Calculated properties

| formula | space group | case | functional | remark | result |
|---|---|---|---|---|---|
| amorphous Si2N2O surface with NH2, OH and NH densities of 1.7, 3.4 and 3.4 nm⁻², respectively | - | surface N atom (bonded to 2 H, and to C of the adsorbate; 0.4 Å above the adsorbate-free surface's top heavy atom) beside reacted CO (turned into CH2NO (with NH2 from the slab, on Si)), coverage 0.85 per nm² | r2SCAN+rVV10 | one small patch, and a learned potential made the glass; the surface is metastable, as it has a lower form; other products may be lower | length of the N–H bond 1.01 Å; distance from surface N to the bonded C atom of the adsorbate 1.36 Å |
| C | Fd-3m | Li on C's site, charge -1, spin 1, about Cs symmetry | HSE06 hybrid DFT | such values missed their lab check; not corrected for spin contamination; D's sign means little | spin-spin dipolar zero-field splitting parameter D 2447 MHz; magnitude of the zero-field splitting parameter E (spin-spin contribution only) 725 MHz |
| bare Si(100), with buckled dimers (p(2×2)) | - | one impact of a neutral 35 eV Ar atom, incident along the normal, aimed at a point 0.1 Å from the middle of the widest gap between the top atoms, on a line that passes 2.00 Å from Si 1.4 Å below the top and 0.10 Å from Si 2.7 Å below the top, slab at 0 K | r2SCAN molecular dynamics | the slab is thin for this impact; one trajectory, not a mean | Ar projectile depth at deepest penetration (from the topmost host atom, positive downward) 3.38 Å |
| pristine (001) facet of C54-type TiSi2 | - | Si atom (bonded to 2 F, and to 2 Si of the surface) of intact adsorbed SiF2, coverage 0.64 per nm² | PBEsol ΔSCF on r2SCAN+rVV10 geometries | not checked against measurements; the thin slab distorts; the surface is metastable, as it has a lower form; a bond of the surface opens | EB(Si 2p3/2) + Φ(adsorbate-free surface) − EB(Si 2p3/2 of Si bonded to 2 F in gas-phase SiF2) -5.58 eV |
| Ga at the Σ5 (001) twist grain boundary in bcc Mo | - | most stable site, one solute atom per 0.99 nm² | r2SCAN meta-GGA | - | distance from the Ga solute to the nearest Mo atom 2.57 Å; Q_Bader(Ga solute) -0.36 e; atomic volume of the Ga solute (Voronoi) 15.7 Å^3 |
| In-Zn-O in the amorphous phase (In:Zn at. ratio 2:1) | - | O atom (bonded to 2 In and 2 Zn; 3.16 Å from the defect) at an O vacancy holding two H (charge +2; as one H on metal and a hydroxyl; the missing O was bonded to 4 In; nearest metals In at 1.9 Å, In at 2.0 Å, In at 2.4 Å, In at 2.6 Å and In at 3.3 Å) | LAK on r2SCAN geometries | such values missed their lab check; a learned potential made the glass; includes a lasting rearrangement of the glass | ¹⁷O quadrupolar coupling constant C_Q 2.35 MHz |
| Ga-Zn-O in the amorphous phase (Ga:Zn at. ratio 1:5) | - | O atom (neighbours Ga at 1.82 Å (which has 4 O), Zn at 1.93 Å (4 O), Zn at 1.96 Å (3 O); 2.5 Å from the defect) at an O vacancy (charge 0; the missing O was bonded to 1 Ga and 3 Zn; nearest metals Zn at 1.5 Å, Zn at 1.6 Å, Zn at 1.6 Å, Ga at 2.6 Å and Zn at 3.2 Å) | LAK on r2SCAN geometries | such values missed their lab check; a learned potential made the glass | ¹⁷O quadrupolar coupling constant C_Q -4.25 MHz; quadrupolar asymmetry parameter ηQ 0.68 |
| gas-phase dissociative ionization e⁻ + HfF4(NCMe) → HfF4⁺ + MeCN + 2 e⁻ | - | NCMe: acetonitrile | CCSD(T)//ωB97X-D3(BJ) | not checked against measurements | thermodynamic threshold energy at 0 K 15.15 eV |
| the reaction SiH3SiH2SiH2* → SiH3SiH2* + SiH2* on Co/Si-terminated CoSi2(110) | - | - | r2SCAN+rVV10//rev-vdW-DF2 | not checked against measurements; a bond is so stretched that an adsorbate may be little more than its pieces | reaction energy at infinite separation of the adsorbed species -0.57 eV |
| 4H-SiC | #186 | Sc_Si-O_i complex, 4H polytype, charge 0, Cs symmetry, local vibrational mode: the highest of 2, mainly a stretch of C-O | r2SCAN meta-GGA | - | harmonic ¹⁶O → ¹⁸O isotope shift for the defect O atom -32.2 1/cm; isotopic shift Δω in the harmonic approximation (¹³C relative to ¹²C at a site 1.36 Å from the O of the defect) -24.0 1/cm |
| zinc-blende SiGe | F-43m | interstitial Mn, an ordered alloy, charge +1, spin 2, about C3v symmetry, nucleus: Si with 1 Mn at 2.40 Å and 4 Ge at 2.40 to 2.47 Å, 2.4 Å from the atom with the most spin | DD-PBE0 on HSE06 geometries | - | integrated spin magnetization in the atom's Voronoi volume 0.034 electrons |
| amorphous SiO2 with 4.1 OH per nm² | - | band of the Si-O stretch of OH bonded to Si (mixed with the motion of the slab's own bonds; the lower in wavenumber of 2 such; 2 modes per cell) at the reacting site before the step O-H* + O-HfBr3* → (O)2HfBr2* + HBr (earlier: HfBr4 binds at O-H and loses Br as HBr), 1.5 nm² cell | rev-vdW-DF2 | one small patch, and a learned potential made the glass | average bond length for the stretching mode 1.623 Å |
| (10-14) surface of NiCl2 | - | ligand transfer Cl* + Hdmae → dmae* + HCl (dmae = 2-dimethylaminoethoxide), which hands dmae to a top Ni atom (originally bonded to 5 Cl), 1.44 nm² cell | r2SCAN+rVV10 | - | ZPE correction to the activation energy from the adsorbed state -0.15 eV; ΔZPE‡ (separated reactants → TS) -0.12 eV; zero-point energy correction to the pre-reaction adsorption energy 0.03 eV |
| polar Pca2_1 ZrO2(001) slab between the (110) faces of two molybdenum electrodes shorted together | - | 8 cation planes thick, bcc Mo strained to fit the film, abrupt single-domain model, polarization counted from cubic fluorite, with 1/2 O removed and 1/2 N added for each outermost cation at its top interface, polarized away from the top interface, at the interface that the polarization points away from | r2SCAN+rVV10 | not checked against measurements | height of the film's outermost O atom relative to its last cation plane 1.69 Å |
| pristine AlN(10-10) | - | surface Al atom (bonded to 3 N, and to C of the adsorbate; level with the adsorbate-free surface's top heavy atom) beside reacted AlEt3 (split into C4H10Al (on Al and N) and C2H5 (on Al)), coverage 1.08 per nm² | HSE06 ΔSCF on r2SCAN+rVV10 geometries | its lab check passed, but had no case like this; its calibration, in a metal, may not carry over; other products may be lower | binding energy Eb of the aluminum 2p3/2 level with respect to the vacuum level of the surface without adsorbates (calibrated to one measured line) 78.32 eV |
| wurtzite Al0.67Sc0.33N(0001) thin-film capacitor with its top and bottom W(110) electrodes shorted together | - | 8 cation planes thick, ordered alloy with zigzag chains of the rarer cation, bcc W strained to fit the film, abrupt single-domain model, with 2/3 N added for each outermost cation at its top interface, polarized toward the top interface | LDA on r2SCAN+rVV10 geometries | not checked against measurements; includes any change in the interface's reconstruction | uncorrected reaction energy for N uptake by the stoichiometric interface from N2 at 0 K -2.42 eV per N added |